Compound  Symmetry  Theory  Computed band gap [eV]
BeMg3TeS3  R3m  GW (G0W0 from r2SCAN)  3.5